Simulation summary

With r²SCAN+rVV10, we obtain for the reaction O-GaEt2* + N2O → O-GaEt(OEt)* + N2 (oxidant's insertion; following O-H* + GaEt3 → O-GaEt2* + C2H6; the grafted Ga is bonded to one O and one OH of the surface) on (010)-oriented β-Ga₂O₃ with a hydroxylated surface, 5.8 terminal and 5.8 bridge-bonded OH per nm² (1.37 nm² surface cell) a Bader charge of reacting Ga (TS) of 1.63 e, a Bader charge of reacting C (TS) of -0.23 e, a Bader charge of reacting N (TS) of 0.09 e and a Bader charge of reacting O (TS) of -0.57 e.
Calculations on the reaction H2(g) + CH3* → H* + CH4(g) (exchange with a surface group; the molecule's H atom bonds to the surface group's C atom, and the rest of the molecule stays on the surface) at a surface Ga atom on otherwise clean GaP(110) (a neighbouring P bears H, 1.25 nm² cell) with r²SCAN+rVV10 (remark: charges from the smooth valence density) yield a Bader partial charge q of the Ga reaction center in the transition state of 0.96 e and a Bader partial charge q of the C reaction center in the transition state of -0.49 e.